Sc2RhPtAl4 (space group Amm2, no. 38) was studied in r2SCAN meta-GGA, where its DOS at E_F equals 0.54 per eV per atom. Within r2SCAN+rVV10, Pb2InI5 (space group I4/mcm) is found to have an electron band mass of 0.46 m_e.